Computed values

Crystal, Symmetry, Case, Functional, Remark, Result
clean (0001) facet of Co, -, "inhibitor layer of butanal (bound by butanal → C4H7O* + ½ H2), 1.47 nm² cell", rev-vdW-DF2//r2SCAN+rVV10, r2SCAN+rVV10 missed its lab check on layers' densities and losses, reaction energy per added molecule (from 4.1 to 4.8 per nm²) -0.86 eV; reaction energy per added molecule (from 4.8 to 5.4 per nm²) -0.53 eV; reaction energy per added molecule (from 5.4 to 6.1 per nm²) -0.21 eV; reaction energy per added molecule (from 6.1 to 6.8 per nm²) 1.33 eV
gas-phase reaction Si(CH3)3(OCH(CH2N(CH3)2)(CH3)) → Si(CH3)3(OCHCH3) + CH3N(CH2)CH3, -, -, RPBE//PBE0-D3(BJ), not checked against measurements, reaction enthalpy at 298 K 236.3 kJ/mol
As2Se3, No. 12, interstitial Cu atom, DD-RSH-CAM, -, "distance from the Cu atom to its nearest neighbour, As (charge +1) 2.43 Å; distance from the Cu atom to its nearest neighbour, As (charge -1) 2.43 Å"
free-standing (110) slab of tetragonal (P42/nmc) HfO2 with 6 cation layers, -, "indexed on a 3.6 × 3.6 × 5.2 Å cell, with 2 × (O replaced by NH) on each face per 26 Å² cell", r2SCAN+rVV10, not checked against measurements; it may have no barrier to the lower form; the bare film was held to its symmetry; sensitive to the arrangement of H; only metastable, "change in ionisation energy from the bare film (from the bulk band edge, mean of both faces) -1.75 eV"
Mo interstitial in a-Ru50Zr50, -, "relaxed from the largest voids, mean over sites", PBEsol on r2SCAN geometries, not checked against measurements; a learned potential made the glass, solution energy (against bulk Mo) 0.89 eV
Ba-alloyed SrTiO3 perovskite with 3 Ba on the Sr sublattice per 4 formula units, -, "lowest arrangement found, (001) film clamped to the lattice of SrVO3, space group P4mm, pseudocubic axes a ≤ b, single domain at 0 K and fixed strain", DFT (PBEsol), "the same calculation in r2SCAN+rVV10 missed its lab check; functionals give different forms of the perovskite cell; for one orientation of the dopants; the cell is polar, so this may be a frozen ferroelectric's response; r2SCAN+rVV10 missed a lab check of how strain shifts anatase's soft mode; omits the quantum motion that keeps real SrTiO3 non-polar", "polarization induced by 1 MV/cm (normal to the film, in the softer sense) 1.65 μC/cm²; energy density stored at 1 MV/cm (normal to the film, in the softer sense) 0.82 J/cm³"
H-passivated Si(100)-2×1 surface made up of H–Si–Si–H dimers, -, "band of the wag of CH2 bonded to two C (one mode per cell) at the reacting site after the step Si-H* + Si(nPr)Cl3 → Si-Si(nPr)Cl2* + HCl, 1.2 nm² cell", rev-vdW-DF2, not checked against measurements; the product may have lower forms, "infrared intensity (per cell, field normal to the surface) 0.6 km/mol"
isolated system of one neutral calcium atom and one neutral gold atom, -, "lowest electronic state found, relative to the separate atoms", scalar-relativistic r2SCAN, not checked against measurements, interaction energy (0.7 Å apart) 694.7 eV; interaction energy (0.8 Å apart) 409.6 eV; interaction energy (0.9 Å apart) 249.1 eV; interaction energy (1 Å apart) 155.9 eV; interaction energy (1.1 Å apart) 99.43 eV; interaction energy (1.2 Å apart) 63.83 eV